ωB97M-V//ωB97X-D3(BJ) run on the reactant complex of the gas-phase ligand exchange Mo((CH3)3CN)2Cl2 + SiH3N(CH3)2 → Mo((CH3)3CN)2(N(CH3)2)Cl + SiH3Cl, singlet (remark: not checked against measurements) finished: enthalpy at 298 K relative to the separated reactants = -54.0 kJ/mol
r2SCAN+rVV10 run on Hf0.5Zr0.5O2, tetragonal, S.G. P42/nmc, cation sites 12.5% Y and 6.25% Mo, stress-free, one quasi-random Hf13Zr13Y4Mo2O64 cell (remark: this method missed its lab check; the tetragonal cell is distorted, and is tetragonal only on average) finished: mean static permittivity (at fixed strain) = 33.1, lowest principal static permittivity (at fixed strain) = 23.3, middle principal static permittivity (at fixed strain) = 35.7, highest principal static permittivity (at fixed strain) = 40.3
r2SCAN on HSE06 geometries run on α-Al2O3, Ru substituting for Al (Ru_Al), charge +2, spin 3/2, about C3 symmetry, nucleus: O with 3 Al at 1.91 to 2.08 Å and 1 Ru at 1.96 Å, 1.96 Å from the atom with the most spin, mean of 3 alike (remark: in a test radical the isotropic part was over 25% off the all-electron value) finished: isotropic ¹⁷O hyperfine coupling a = -3.76 MHz, axial ¹⁷O hyperfine coupling b (A∥ = a + 2b) = 2.61 MHz
r2SCAN+rVV10//rev-vdW-DF2 run on decomposition of surface-bound NH3 to surface-bound NH2 and H on Mo(321) with 3.6 coadsorbed N(CH3)2 per nm², 1.11 nm² cell (remark: the same calculation in rev-vdW-DF2 missed its lab check on clean surfaces' barriers; any barrier to entering the layer is left out) finished: energy of the transition state relative to the gas-phase reactant = -0.15 eV
transition-state theory on HSE06-D3(BJ) on r2SCAN+rVV10 geometries run on one bromine atom on free-standing monolayer hexagonal BN with a four-atom pore made by removing one B and its three neighbours (remark: not checked against measurements; bonds of the sheet break open; rough, by a factor of ten or more; no tunnelling) finished: log10 of the rate of crossing the barrier through the sheet in s⁻¹ (from where it lands, 25 °C) = -11.1, log10 of the rate of crossing the barrier through the sheet in s⁻¹ (from where it lands, 400 °C) = 1.6
RPBE ΔSCF on r2SCAN+rVV10 geometries run on bare, distorted (100) surface of cubic TaN, surface Ta atom (bonded to 5 N, and to N of the adsorbate; 0.5 Å below the adsorbate-free surface's top heavy atom; one of 2 alike) beside intact adsorbed Ta(NMe2)5, coverage 0.65 per nm² (remark: its lab check passed, but had no case like this; the thin slab distorts; the surface is metastable, as it has a lower form; partly dissociated, with a bond stretched by over 18%; the slab is probably too thin, so it may be 0.4 eV off) finished: core-level Ta 4f7/2 binding-energy shift (relative to the substrate's own line) = -0.20 eV
PBE0-D3(BJ)/SMD//B3LYP-D4 run on aqueous-phase oxidation of SiH2(OH)-GeH3 (a model cluster for SiGe) with H2SO5 at the Si-Ge bond, 3 further explicit waters, etchant at 1 mol/L, its parts already together, multistep oxidation (remark: this method missed its lab check; no saddle was found, so a constrained structure stands in for it) finished: Gibbs energy of the first transition state relative to the separated reactants (Si-O forms and 2 H transfers, 25 °C) = 62.2 kJ/mol
HISS run on vacant O site near the interface of SiO2 on the (110) surface of Si0.75Ge0.25 strained to Si, 5.1 Å into the amorphous SiO2 from interface 1, at a site bonded to 2 Si (remark: one site in one model; one charge is only metastable; the carrier is trapped on other atoms nearby; its rebonding leaves an atom further out short of a bond; the defect moves or rebonds away from this site; the same calculation in HSE06 missed its lab check) finished: transition level above valence band of Si0.75Ge0.25 (+1/0) = -1.09 eV